Simulation summary

Crystal & Symmetry & System & Functional & Calculated gap between the highest occupied and lowest unoccupied levels [eV] \\
\hline
Ga3As2Sb & P-4m2 & neutral As vacancy (site 3 of 3), 24-atom cell & PBEsol & 0.000 \\